Crystal  System  Theory  Remark  Result
the aqueous cleavage of the Si-C bond of Si(CH2SiH3)2(OH)-CH2SiH3 (a cluster model of SiC or SiCO) by HF2⁻  3 further explicit waters, etchant at 1 mol/L, associative path  r²SCAN-D4/SMD//B3LYP-D4  this method missed its lab check  Gibbs free energy of the reactant complex relative to the separated reactants at 25 °C 13.5 kJ mol⁻¹; Gibbs energy of activation Δ‡G for TS1 measured from the isolated reactants (formation of the Si-F bond, 25 °C) 77.2 kJ mol⁻¹; G(adduct intermediate) − G(separated reactants) at 25 °C 59.9 kJ mol⁻¹; G(TS2) − ΣG(isolated reactants) for Si–C bond breaking with H transfer at 25 °C 147.8 kJ mol⁻¹; free energy of the product complex with respect to the isolated reactants at 25 °C -81.0 kJ mol⁻¹
oxidative reaction of CH3C(O)OOH with the Ge–Ge linkage of GeH2(GeH3)–GeH3 (a molecular model of germanium) in aqueous medium  oxidation by a one-step mechanism, 1 mol dm⁻³ etchant, 3 explicit water molecules added  PBE0-D3(BJ)/SMD//B3LYP-D4  this method missed its lab check  Gibbs free energy of the reactant complex relative to the separated reactants at 25 °C 20.3 kJ mol⁻¹; Gibbs energy of the transition state relative to the separated reactants (2 Ge-O bonds form, Ge-Ge breaks and O-O breaks, 25 °C) 134.3 kJ/mol; free energy of the product complex with respect to the isolated reactants at 25 °C -316.3 kJ mol⁻¹
P-O bond-breaking step in PSG wet etching by aqueous H3PO4 (cluster model PO(OH)2-OSi(OH)3)  1 M etchant, +3 explicit H2O, direct reaction, no adduct formed  ωB97M-V/C-PCM//B3LYP-D4  this method missed its lab check  Gibbs free energy of the reactant complex relative to the separated reactants at 25 °C -3.7 kJ mol⁻¹; Gibbs energy of the transition state relative to the separated reactants (P-O forms, P-O breaks and H transfer, 25 °C) 162.5 kJ/mol; free energy of the product complex with respect to the isolated reactants at 25 °C 10.7 kJ mol⁻¹
reaction of aqueous OH⁻ with Si(SiH3)3-F (a cluster model of Si after halogen etching) that breaks the Si-F bond  extra explicit waters: 6, etchant: 1 M, mechanism: associative  ωB97M-V/SMD//B3LYP-D4  this method missed its lab check  Gibbs free energy of the reactant complex relative to the separated reactants at 25 °C 20.4 kJ mol⁻¹; G(adduct intermediate) − G(separated reactants) at 25 °C -16.5 kJ mol⁻¹; free energy of the second transition state (Si–F bond breaking) relative to the isolated reactants at 25 °C -15.5 kJ mol⁻¹; free energy of the product complex with respect to the isolated reactants at 25 °C -32.0 kJ mol⁻¹
breaking of the Si-O bond in a cluster model of SiO2, Si(OSiH3)2(OH)-OH, on reaction with HF in the aqueous phase  extra explicit waters: 3, etchant: 1 M, mechanism: associative  PBE0-D3(BJ)/SMD//B3LYP-D4  this method missed its lab check  Gibbs free energy of the reactant complex relative to the separated reactants at 25 °C 12.5 kJ mol⁻¹; relative Gibbs energy of TS1 (Si-F bond forming and H transfer, 25 °C, separated reactants taken as zero) 57.4 kJ mol⁻¹; ΔG(INT1, adduct) at 25 °C relative to separated reactants 44.4 kJ mol⁻¹; ΔG(separated reactants → TS2) at 25 °C with 2 H transfers in TS2 54.8 kJ mol⁻¹; ΔG of the second intermediate vs. separated reactants (adduct, 25 °C) 28.1 kJ mol⁻¹; ΔG(TS3, Si–O cleavage) vs. separated reactants at 25 °C 41.4 kJ mol⁻¹
the aqueous cleavage of the Si-N bond of Si(NH2)3-NH2 (a cluster model of silicon nitride) by HF  3 further explicit waters, etchant at 1 mol/L, associative path  PBE0-D3(BJ)/SMD//B3LYP-D4  this method missed its lab check  Gibbs free energy of the reactant complex relative to the separated reactants at 25 °C -10.2 kJ mol⁻¹; Gibbs energy of activation Δ‡G for TS1 measured from the isolated reactants (formation of the Si-F bond, 25 °C) 9.3 kJ mol⁻¹; G(adduct intermediate) − G(separated reactants) at 25 °C -52.0 kJ mol⁻¹; free energy of the second transition state (Si–N bond breaking) relative to the isolated reactants at 25 °C -31.0 kJ mol⁻¹; free energy of the product complex with respect to the isolated reactants at 25 °C -95.0 kJ mol⁻¹
splitting of ZrF3-OZr(OH)3 (ZrO2 model cluster) at the Zr–O bond by H2O2 (its O–O bond remaining unbroken) under aqueous conditions  3 additional explicit water molecules, 1 M etchant, pathway in which the metal first binds the incoming group  ωB97M-V/SMD//B3LYP-D4  this method missed its lab check; includes the metal's uptake of water; the metal may hold too few waters; forms with a further bridge, which can be much lower, were left out  Gibbs free energy of the reactant complex relative to the separated reactants at 25 °C -63.0 kJ mol⁻¹; Gibbs energy of activation Δ‡G for TS1 measured from the isolated reactants (formation of the Zr-O bond, 25 °C) -33.7 kJ mol⁻¹; Gibbs free energy at 25 °C of intermediate Int1 (after the metal binds a new ligand other than water, before bond cleavage) referenced to the infinitely separated reactants -63.0 kJ mol⁻¹; relative free energy of the second transition structure (H transfer) at 25 °C, with the sum of the isolated reactants set to zero -62.6 kJ mol⁻¹; G(INT2) − G(separated reactants) at 25 °C (bond intact, new non-aqua ligand on the metal) -99.9 kJ mol⁻¹; free energy of intermediate 3 with respect to the isolated reactants at 25 °C (bond not yet cleaved, metal bearing a new group other than water) -102.1 kJ mol⁻¹
Al-O bond-breaking reaction in wet etching of Al silicate (cluster model [Al(OH)3-OSi(OH)3]⁻) by aqueous HCl  with 3 extra waters treated explicitly, 1 mol L⁻¹ preassembled etchant, metal first coordinates the incoming group  LC-ωPBE-D3(BJ)/SMD//B3LYP-D4  this method missed its lab check; includes the metal's uptake of water; the metal may hold too few waters; forms with a further bridge, which can be much lower, were left out  Gibbs free energy of the reactant complex relative to the separated reactants at 25 °C -32.0 kJ mol⁻¹; relative Gibbs energy of TS1 (Al-Cl bond forming and H transfer, 25 °C, separated reactants taken as zero) 18.3 kJ mol⁻¹; free energy at 25 °C of the intermediate with the bond unbroken and a new non-aqua ligand on the metal centre, relative to the isolated reactants 4.4 kJ mol⁻¹; free energy of the second transition state (Al–O bond breaking) relative to the isolated reactants at 25 °C 16.1 kJ mol⁻¹; free energy of the product complex with respect to the isolated reactants at 25 °C -0.3 kJ mol⁻¹
TaO(OH)2–OTaO(OH)2 + H2O (aqueous Ta–O cleavage, Ta2O5 cluster model)  microsolvated by 3 additional waters, hydrolysis in pure water  LC-ωPBE-D3(BJ)/SMD//B3LYP-D4  this method missed its lab check; includes the metal's uptake of water; the metal may hold too few waters; forms with a further bridge, which can be much lower, were left out  Gibbs free energy of the reactant complex relative to the separated reactants at 25 °C -69.5 kJ mol⁻¹; relative Gibbs free energy of the Ta–O cleavage TS at 25 °C (separated reactants = 0) -6.7 kJ mol⁻¹; free energy of the product complex with respect to the isolated reactants at 25 °C -52.1 kJ mol⁻¹
aqueous cleavage of the Si-O bond of Si(OH)2-O in the ring Si(OH)2O(SiH2O)4 (a cluster model of SiO2) by HF with H3O⁺  with 3 extra water molecules treated explicitly, 1 mol L⁻¹ preassembled etchant, via an associative pathway  PBE0-D3(BJ)/SMD//B3LYP-D4  this method missed its lab check  Gibbs free energy of the reactant complex relative to the separated reactants at 25 °C 16.8 kJ mol⁻¹; relative Gibbs energy of TS1 (Si-F bond forming and H transfer, 25 °C, separated reactants taken as zero) 66.2 kJ mol⁻¹; ΔG(INT1, adduct) at 25 °C relative to separated reactants 44.7 kJ mol⁻¹; relative free energy of the second transition structure (H transfer) at 25 °C, with the sum of the isolated reactants set to zero 49.5 kJ mol⁻¹; ΔG of the second intermediate vs. separated reactants (adduct, 25 °C) 27.9 kJ mol⁻¹; Gibbs energy ΔG of transition state 3 (involving 2 hydrogen transfers) at 25 °C referenced to the reactants at infinite separation 39.3 kJ mol⁻¹
reaction of F⁻(aq) with the low-k SiOCH model cluster Si(CH3)(OH)2-OH that breaks the Si–O bond  extra explicit waters: 3, etchant: 1 M, mechanism: associative  DLPNO-CCSD(T)/CBS//B3LYP-D4 plus ωB97M-V/SMD solvation  this method missed its lab check  Gibbs free energy of the reactant complex relative to the separated reactants at 25 °C 7.2 kJ mol⁻¹; Gibbs energy of activation Δ‡G for TS1 measured from the isolated reactants (formation of the Si-F bond, 25 °C) 60.3 kJ mol⁻¹; G(adduct intermediate) − G(separated reactants) at 25 °C 43.2 kJ mol⁻¹; Gibbs free energy ΔG at 25 °C of the second transition state, in which the Si–O bond breaks and H is transferred, referenced to infinitely separated reactants 86.4 kJ mol⁻¹; free energy of the product complex with respect to the isolated reactants at 25 °C 31.0 kJ mol⁻¹
aqueous cleavage of the Si-H bond of Si-H on the dimer of a nine-atom cage cut from Si(100) and capped with H (a cluster model of silicon) by F⁻  extra explicit waters: 3, etchant: 1 M, mechanism: associative  LC-ωPBE-D3(BJ)/SMD//B3LYP-D4  this method missed its lab check  Gibbs free energy of the reactant complex relative to the separated reactants at 25 °C 31.2 kJ mol⁻¹; Gibbs energy change at 25 °C on going from the separated reactants to transition state 1 (Si-O formation accompanied by 2 H transfers) 110.1 kJ mol⁻¹; ΔG(INT1, adduct) at 25 °C relative to separated reactants 111.0 kJ mol⁻¹; Gibbs energy of the second transition state relative to the separated reactants (Si-F forms, Si-O breaks and 3 H transfers, 25 °C) 166.4 kJ/mol; ΔG of the second intermediate vs. separated reactants (adduct, 25 °C) 61.8 kJ mol⁻¹; Gibbs energy of the third transition state relative to the separated reactants (Si-H breaks and H transfer, 25 °C) 146.9 kJ/mol
splitting of YF2(H2O)-OY(OH)2(H2O) (Y2O3 model cluster) at the Y–O bond by H2O2 (its O–O bond remaining unbroken) under aqueous conditions  3 additional explicit water molecules, 1 M etchant, pathway in which the metal first binds the incoming group  PBE0-D3(BJ)/SMD//B3LYP-D4  this method missed its lab check; includes the metal's uptake of water; the metal may hold too few waters; forms with a further bridge, which can be much lower, were left out  Gibbs free energy of the reactant complex relative to the separated reactants at 25 °C -51.1 kJ mol⁻¹; relative Gibbs energy of TS1 (Y-O bond forming and H transfer, 25 °C, separated reactants taken as zero) -37.0 kJ mol⁻¹; free energy at 25 °C of the intermediate with the bond unbroken and a new non-aqua ligand on the metal centre, relative to the isolated reactants -74.5 kJ mol⁻¹; Gibbs energy of the second transition state relative to the separated reactants (Y-O forms and Y-O breaks, 25 °C) -44.5 kJ/mol; free energy of the product complex with respect to the isolated reactants at 25 °C -44.0 kJ mol⁻¹
wet chemical oxidation of the Ge-Si bond in SiGe (cluster model GeH3-SiH3) by HO2⁻ in water  stepwise oxidative pathway, 1 M etchant, 3 added explicit waters  ωB97M-V/C-PCM//B3LYP-D4  this method missed its lab check  Gibbs free energy of the reactant complex relative to the separated reactants at 25 °C 25.9 kJ mol⁻¹; Gibbs energy of activation Δ‡G for TS1 measured from the isolated reactants (formation of the Si-O bond, 25 °C) 26.9 kJ mol⁻¹; free energy of the intermediate before bond cleavage with respect to the isolated reactants at 25 °C 4.3 kJ mol⁻¹; Gibbs energy of the second transition state relative to the separated reactants (Ge-O forms, Ge-Si breaks, O-O breaks and H transfer, 25 °C) 35.1 kJ/mol; free energy of the product complex with respect to the isolated reactants at 25 °C -423.1 kJ mol⁻¹
aqueous-phase H2O2/HCl oxidation of the Si–Si bond in a Si(SiH3)(OH)2-SiH3 cluster representing silicon  3 more explicit waters, c(etchant) = 1 mol/L, etchant preassembled, oxidation in multiple steps  r²SCAN-D4/SMD//B3LYP-D4  this method missed its lab check  Gibbs free energy of the reactant complex relative to the separated reactants at 25 °C 5.8 kJ mol⁻¹; G(adduct intermediate) − G(separated reactants) at 25 °C 51.8 kJ mol⁻¹; second transition-state free energy at 25 °C for silicon–oxygen bond formation with hydrogen transfer and cleavage of the Si–Si and O–O bonds, referenced to infinitely separated reactants 42.9 kJ mol⁻¹; free energy of the product complex with respect to the isolated reactants at 25 °C -533.7 kJ mol⁻¹
the aqueous cleavage of the Si-Si bond of SiF-Si under the dimer of a nine-atom cage cut from Si(100) and capped with H (a cluster model of silicon) by F⁻  3 further explicit waters, etchant at 1 mol/L, associative path  r²SCAN-D4/SMD//B3LYP-D4  this method missed its lab check  Gibbs free energy of the reactant complex relative to the separated reactants at 25 °C 28.3 kJ mol⁻¹; ΔG(INT1, adduct) at 25 °C relative to separated reactants 16.8 kJ mol⁻¹; Gibbs free energy of the second intermediate (bond cleaved, new group on the central atom) relative to the separated reactants at 25 °C 54.5 kJ mol⁻¹; INT3 free energy at 25 °C referenced to infinitely separated reactants (after bond scission, with a new group on the reaction center) 56.7 kJ mol⁻¹; fourth transition-state free energy with respect to infinitely separated reactants (hydrogen transfer, 25 °C) 51.4 kJ mol⁻¹; free energy of the product complex with respect to the isolated reactants at 25 °C -78.9 kJ mol⁻¹
Ge-Ge bond-breaking attack of OH⁻(aq) on the GeH2(OH)-GeH3 cluster model of germanium  extra explicit waters: 3, etchant: 1 M, mechanism: associative  ωB97M-V/SMD//B3LYP-D4  this method missed its lab check  Gibbs free energy of the reactant complex relative to the separated reactants at 25 °C 16.4 kJ mol⁻¹; relative Gibbs energy of TS1 (Ge-O bond forming and H transfer, 25 °C, separated reactants taken as zero) 39.8 kJ mol⁻¹; ΔG(INT1, adduct) at 25 °C relative to separated reactants 32.7 kJ mol⁻¹; Gibbs energy change from the separated reactants to transition state 2 (Ge–Ge bond scission) at 25 °C 66.7 kJ mol⁻¹; Gibbs free energy of the second intermediate (bond cleaved, new group on the central atom) relative to the separated reactants at 25 °C 51.2 kJ mol⁻¹; Gibbs free energy of TS3 (H transfer) relative to the separated reactants at 25 °C 78.4 kJ mol⁻¹
HF-induced Ge–H bond breaking in the SiGe model cluster Ge(GeH3)2(SiH3)–H in water  1 M etchant, +3 explicit H2O, direct reaction, no adduct formed  ωB97M-V/SMD//B3LYP-D4  this method missed its lab check  Gibbs free energy of the reactant complex relative to the separated reactants at 25 °C 28.0 kJ mol⁻¹; Gibbs free energy of activation for Ge–F bond formation, Ge–H bond cleavage and H transfer at 25 °C relative to the separated reactants 147.4 kJ mol⁻¹; free energy of the product complex with respect to the isolated reactants at 25 °C 20.7 kJ mol⁻¹
aqueous cleavage of the Si-O bond of Si(OSiH3)2(CH3)-OSiH3 (a cluster model of a low-k organosilicate) by NH2OH (by its O)  extra explicit waters: 3, etchant: 1 M, mechanism: associative  ωB97M-V/SMD//B3LYP-D4  this method missed its lab check  Gibbs free energy of the reactant complex relative to the separated reactants at 25 °C 30.6 kJ mol⁻¹; Gibbs energy of activation Δ‡G for TS1 measured from the isolated reactants (formation of the Si-O bond, 25 °C) 53.3 kJ mol⁻¹; G(adduct intermediate) − G(separated reactants) at 25 °C 51.1 kJ mol⁻¹; Gibbs free energy ΔG at 25 °C of the second transition state, in which the Si–O bond breaks and H is transferred, referenced to infinitely separated reactants 97.9 kJ mol⁻¹; free energy of the product complex with respect to the isolated reactants at 25 °C 49.3 kJ mol⁻¹
aqueous oxidation of the Ge-H bond of GeH(GeH3)2-H (a cluster model of germanium) by H2O2 with H3O⁺  microsolvated by 3 additional waters, 1 M etchant with its components preassociated, oxidation in a single step  ωB97M-V/SMD//B3LYP-D4  this method missed its lab check  Gibbs free energy of the reactant complex relative to the separated reactants at 25 °C 22.2 kJ mol⁻¹; Gibbs energy of the transition state relative to the separated reactants (Ge-O forms, H-O forms, Ge-H breaks, O-O breaks and H transfer, 25 °C) 123.7 kJ/mol; free energy of the product complex with respect to the isolated reactants at 25 °C -355.7 kJ mol⁻¹
wet chemical oxidation of the Si-Ge bond in SiGe (cluster model Si(GeH3)(OH)2-GeH3) by ClO⁻ in water  stepwise oxidative pathway, 1 M etchant, 3 added explicit waters  LC-ωPBE-D3(BJ)/SMD//B3LYP-D4  this method missed its lab check  Gibbs free energy of the reactant complex relative to the separated reactants at 25 °C 17.9 kJ mol⁻¹; G(adduct intermediate) − G(separated reactants) at 25 °C 39.1 kJ mol⁻¹; Gibbs energy of the second transition state relative to the separated reactants (Ge-O forms, Si-Ge breaks and O-Cl breaks, 25 °C) 59.4 kJ/mol; free energy of the product complex with respect to the isolated reactants at 25 °C -429.1 kJ mol⁻¹
acid-assisted hydrolytic rupture of the Si–F bond in Si(SiH3)3–F (a cluster mimicking halogen-etched silicon) by the H3O⁺ ion in aqueous media  1 further explicit water, etchant at 1 mol/L, direct path with no adduct  LC-ωPBE-D3(BJ)/SMD//B3LYP-D4  this method missed its lab check; with so few waters the separated reactants lie too high, so the etchant seems too reactive  Gibbs free energy of the reactant complex relative to the separated reactants at 25 °C 34.0 kJ mol⁻¹; free energy of the product complex with respect to the isolated reactants at 25 °C 74.5 kJ mol⁻¹
the aqueous cleavage of the Si-Si bond of Si(OH)3-SiH3 (a cluster model of silicon) by H3PO4  3 further explicit waters, etchant at 1 mol/L, associative path  r²SCAN-D4/SMD//B3LYP-D4  this method missed its lab check  Gibbs free energy of the reactant complex relative to the separated reactants at 25 °C 11.1 kJ mol⁻¹; G(adduct intermediate) − G(separated reactants) at 25 °C 49.6 kJ mol⁻¹; Gibbs free energy change from the separate reactants to transition state 2 (Si–Si bond rupture with 3 H transfers) at 25 °C 91.7 kJ mol⁻¹; free energy of the product complex with respect to the isolated reactants at 25 °C -95.0 kJ mol⁻¹
Si-O bond breaking by OH⁻(aq) in SiO2 modeled as a Si(OH)3-OSiH3 cluster  extra explicit waters: 4, etchant: 1 M, mechanism: associative  LC-ωPBE-D3(BJ)/SMD//B3LYP-D4  this method missed its lab check  Gibbs free energy of the reactant complex relative to the separated reactants at 25 °C -20.3 kJ mol⁻¹; relative Gibbs energy of TS1 (Si-O bond forming and H transfer, 25 °C, separated reactants taken as zero) 47.0 kJ mol⁻¹; G(adduct intermediate) − G(separated reactants) at 25 °C 8.2 kJ mol⁻¹; free energy of the second transition state (Si–O bond breaking) relative to the isolated reactants at 25 °C 33.2 kJ mol⁻¹; free energy of the product complex with respect to the isolated reactants at 25 °C -12.8 kJ mol⁻¹
the aqueous cleavage of the Si-O bond of SiF3-OGe(OH)3 (a cluster model of SiGe's oxide) by water (helped by H3PO4)  3 further explicit waters, etchant at 1 mol/L, associative path  PBE0-D3(BJ)/SMD//B3LYP-D4  this method missed its lab check  Gibbs free energy of the reactant complex relative to the separated reactants at 25 °C 22.7 kJ mol⁻¹; Gibbs energy of activation Δ‡G for TS1 measured from the isolated reactants (formation of the Si-O bond, 25 °C) 31.7 kJ mol⁻¹; ΔG(INT1, adduct) at 25 °C relative to separated reactants -2.1 kJ mol⁻¹; G_rel(TS2) at 25 °C (Si–O bond making, isolated reactants = 0) 32.4 kJ mol⁻¹; ΔG of the second intermediate vs. separated reactants (adduct, 25 °C) 21.4 kJ mol⁻¹; Gibbs free energy of TS3 (Si-O bond cleavage and H transfer) relative to the separated reactants at 25 °C 42.1 kJ mol⁻¹
In-N bond breaking by OH⁻(aq) in InN modeled as an InCl2(H2O)-NH2 cluster  3 extra explicit H2O, [etchant] = 1 M, hydrolysis pathway  PBE0-D3(BJ)/SMD//B3LYP-D4  this method missed its lab check; includes the metal's uptake of water; the metal may hold too few waters  Gibbs free energy of the reactant complex relative to the separated reactants at 25 °C -34.8 kJ mol⁻¹; relative Gibbs free energy of the In–N cleavage TS at 25 °C (separated reactants = 0) 4.3 kJ mol⁻¹; free energy of the product complex with respect to the isolated reactants at 25 °C -4.2 kJ mol⁻¹
the aqueous cleavage of the Si-O bond of SiF3-OAs(OH)2 (a cluster model of arsenic-doped oxide) by HF with H3O⁺  3 further explicit waters, etchant at 1 mol/L, its parts already together, associative path  ωB97M-V/SMD//B3LYP-D4  this method missed its lab check  Gibbs free energy of the reactant complex relative to the separated reactants at 25 °C 20.4 kJ mol⁻¹; relative Gibbs energy of TS1 (Si-F bond forming and H transfer, 25 °C, separated reactants taken as zero) 33.1 kJ mol⁻¹; ΔG(INT1, adduct) at 25 °C relative to separated reactants 6.5 kJ mol⁻¹; ΔG(separated reactants → TS2) at 25 °C with 2 H transfers in TS2 18.7 kJ mol⁻¹; ΔG of the second intermediate vs. separated reactants (adduct, 25 °C) 12.8 kJ mol⁻¹; G_rel of the 3rd TS (Si-O bond-forming step, T = 25 °C, zero at separated reactants) 23.7 kJ mol⁻¹
Si–Si oxidation by HO2⁻(aq) in silicon modeled as the SiH2(OH)-SiH3 cluster  stepwise oxidative pathway, 1 M etchant, 3 added explicit waters  r²SCAN-D4/SMD//B3LYP-D4  this method missed its lab check  Gibbs free energy of the reactant complex relative to the separated reactants at 25 °C -16.2 kJ mol⁻¹; Gibbs energy of activation Δ‡G for TS1 measured from the isolated reactants (formation of the Si-O bond, 25 °C) 13.8 kJ mol⁻¹; G(adduct intermediate) − G(separated reactants) at 25 °C -3.7 kJ mol⁻¹; second transition-state free energy at 25 °C for silicon–oxygen bond formation with hydrogen transfer and cleavage of the Si–Si and O–O bonds, referenced to infinitely separated reactants -15.6 kJ mol⁻¹; free energy of the product complex with respect to the isolated reactants at 25 °C -536.2 kJ mol⁻¹
breaking of the Si-O bond in a cluster model of SiO2, Si(OSiH3)(OH)F-OSiH3, on reaction with HF in the aqueous phase  extra explicit waters: 3, etchant: 1 M, mechanism: associative  DLPNO-CCSD(T)/CBS//B3LYP-D4 plus ωB97M-V/SMD solvation  this method missed its lab check  Gibbs free energy of the reactant complex relative to the separated reactants at 25 °C 27.5 kJ mol⁻¹; Gibbs energy change at 25 °C on going from the separated reactants to transition state 1 (Si-F formation accompanied by 2 H transfers) 57.7 kJ mol⁻¹; ΔG(INT1, adduct) at 25 °C relative to separated reactants 35.7 kJ mol⁻¹; relative free energy of the second transition structure (H transfer) at 25 °C, with the sum of the isolated reactants set to zero 45.3 kJ mol⁻¹; ΔG of the second intermediate vs. separated reactants (adduct, 25 °C) 42.7 kJ mol⁻¹; ΔG(TS3, Si–O cleavage) vs. separated reactants at 25 °C 46.2 kJ mol⁻¹
wet-etch reaction in which aqueous F⁻ breaks the Ge-H bond of a Ge(GeH3)2(SiH3)-H cluster modeling SiGe  1 M etchant, +3 explicit H2O, direct reaction, no adduct formed  PBE0-D3(BJ)/SMD//B3LYP-D4  this method missed its lab check  Gibbs free energy of the reactant complex relative to the separated reactants at 25 °C 33.0 kJ mol⁻¹; Gibbs free energy of activation for Ge–F bond formation, Ge–H bond cleavage and H transfer at 25 °C relative to the separated reactants 168.0 kJ mol⁻¹; free energy of the product complex with respect to the isolated reactants at 25 °C 83.1 kJ mol⁻¹
NH4⁺-assisted cleavage by F⁻ of the Ge–Si bond in a Ge(SiH3)(OH)2-SiH3 cluster representing SiGe in water  with 3 extra water molecules treated explicitly, 1 mol L⁻¹ preassembled etchant, via an associative pathway  LC-ωPBE-D3(BJ)/SMD//B3LYP-D4  this method missed its lab check  Gibbs free energy of the reactant complex relative to the separated reactants at 25 °C 17.1 kJ mol⁻¹; Gibbs energy of activation Δ‡G for TS1 measured from the isolated reactants (formation of the Ge-F bond, 25 °C) 32.7 kJ mol⁻¹; ΔG(INT1, adduct) at 25 °C relative to separated reactants 31.7 kJ mol⁻¹; free energy of the second transition state (Ge–Si bond breaking) relative to the isolated reactants at 25 °C 143.4 kJ mol⁻¹; Gibbs free energy of the second intermediate (bond cleaved, new group on the central atom) relative to the separated reactants at 25 °C 134.2 kJ mol⁻¹; Gibbs energy ΔG of transition state 3 (involving 2 hydrogen transfers) at 25 °C referenced to the reactants at infinite separation 145.9 kJ mol⁻¹
aqueous cleavage of the Al-O bond of [Al(OH)3-OSi(OH)3]⁻ (a cluster model of a silicate of Al) by HF with H3O⁺  with 3 extra waters treated explicitly, 1 mol L⁻¹ preassembled etchant, metal first coordinates the incoming group  LC-ωPBE-D3(BJ)/SMD//B3LYP-D4  this method missed its lab check; includes the metal's uptake of water; the metal may hold too few waters; forms with a further bridge, which can be much lower, were left out  Gibbs free energy of the reactant complex relative to the separated reactants at 25 °C -41.5 kJ mol⁻¹; Gibbs energy of activation Δ‡G for TS1 measured from the isolated reactants (formation of the Al-F bond, 25 °C) -10.9 kJ mol⁻¹; Gibbs free energy at 25 °C of intermediate Int1 (after the metal binds a new ligand other than water, before bond cleavage) referenced to the infinitely separated reactants -74.4 kJ mol⁻¹; G(INT2) − G(separated reactants) at 25 °C (bond intact, new non-aqua ligand on the metal) -44.2 kJ mol⁻¹; ΔG(TS3, Al–O cleavage) vs. separated reactants at 25 °C -28.4 kJ mol⁻¹; free energy of the product complex with respect to the isolated reactants at 25 °C -57.6 kJ mol⁻¹